Simulation summary

Crystal & Case & Theory & Remark & Result \\
\hline
hydrogen-passivated silicon (001) surface with 2×1 periodicity & reaction AsH3(g) + H* → AsH2* + H2(g) (exchange with a surface group; the two bonds swap partners) at a surface Si atom, 2.36 nm² cell & RPBE//r2SCAN+rVV10 & not checked against measurements & activation barrier (from the adsorbed state) 1.97 eV; transition-state energy (relative to the separated reactants) 2.18 eV; reverse barrier (from the adsorbed products) 2.31 eV; overall barrier (largest rise from any state to a later one, desorption included) 2.18 eV \\
α-cristobalite SiO$_{2}$(101) with single silanols (one OH per surface Si) at 4.9 per nm² & reaction O-Hf(NEtMe)3* + NH3 → O-Hf(NH2)(NEtMe)2* + HNEtMe (co-reactant's ligand exchange; following O-H* + Hf(NEtMe)4 → O-Hf(NEtMe)3* + HNEtMe; the grafted Hf is bonded to one O and one OH of the surface), 1.63 nm² cell & HSE06-D3(BJ)//r2SCAN+rVV10 & r2SCAN+rVV10 missed its lab check on barriers; a barrierless path may exist; a lower path may exist; other bonds change too & activation barrier (from the adsorbed state) 1.21 eV; transition-state energy (relative to the separated reactants) 0.45 eV; reverse barrier (from the adsorbed products) 1.00 eV \\